Simulation summary

* Be1 Mg1 Se2(11$\bar{2}$0) slab (space group No. 156), 5.8 Å film: PBEsol+D3(BJ) calculated energy band gap 2.85 eV
* Al3 As3 In1 P1(11$\bar{2}$0) slab (space group No. 156), 6.1 Å film: HISS calculated energy band gap 1.89 eV
* Hg1 Sb4 Sn2 Zn1 (space group No. 40): HSE06 calculated energy band gap 0.00 eV
* Ge2 Ni1 Pd1 Pt2(11$\bar{2}$0) slab (space group No. 156), 6.0 Å film: HSE06 calculated energy band gap 0.00 eV
* Br2 Yb1(010) slab (space group No. 58), 13.5 Å film: HSE06 (remark: 4f levels left out) calculated energy band gap 5.62 eV
* Au1 Bi1 In2 Sn1(11$\bar{2}$0) slab (space group No. 156), 9.0 Å film: r2SCAN calculated energy band gap 0.00 eV
* I3 Tl1(010) slab (space group No. 62), 12.4 Å film: r2SCAN calculated energy band gap 1.82 eV
* Au6 Ba2 Mg1 Si1(10$\bar{1}$0) slab (space group No. 166), 7.8 Å film: HSE06 calculated energy band gap 0.00 eV
* Cd1 O5 Zn4(100) slab (space group No. 82), 14.7 Å film: HSE06 calculated energy band gap 2.10 eV
* Ge1 Rh1 Te1(100) slab (space group No. 61), 9.5 Å film: r2SCAN calculated energy band gap 0.16 eV
* IrPd2Sn4, (10-11) film, about 11 Å thick (on the ordered crystal's own axes), with Ge for the outermost Sn: LDA calculated energy band gap 0.00 eV
* Sr2MgBi2 (space group Cmc21): HSE06 calculated energy band gap 0.99 eV
* Pd2 S2 Y7(010) slab (space group No. 44), 22.3 Å film: HSE06 calculated energy band gap 0.00 eV
* As1 Br6 K1 Li2 (space group No. 148): HSE06 calculated energy band gap 3.98 eV
* Ge1 In2 S1 Te2 (space group No. 156): r2SCAN calculated energy band gap 0.00 eV
* La1 Rb1 Se2(11$\bar{2}$0) slab (space group No. 166), 13.2 Å film: HSE06 calculated energy band gap 2.83 eV
* TaPd3 (space group Pmmn), (100) surface, 4.5 Å film: HISS calculated energy band gap 0.00 eV
* SrCF (space group C2/m), (010) surface, 10.2 Å film: r2SCAN calculated energy band gap 3.70 eV
* Ag1 Bi1 Yb1 (space group No. 186): r2SCAN calculated energy band gap 0.00 eV
* Cd1 Mg2 Se3 (space group No. 9): HSE06 calculated energy band gap 2.86 eV
* Nb7S12 (space group C2/m): rev-vdW-DF2 calculated energy band gap 0.00 eV
* Cu1 Sn4(101) slab (space group No. 125), 4.3 Å film: PBEsol calculated energy band gap 0.00 eV
* Ga2 Hf1 Y2, (100)-cut slab, about 14 Å thick (on the ordered crystal's own axes), with Al for the outermost Ga: HSE03 calculated energy band gap 0.00 eV
* Ag1 Ba1 Si1 (space group No. 71): HSE06 calculated energy band gap 0.00 eV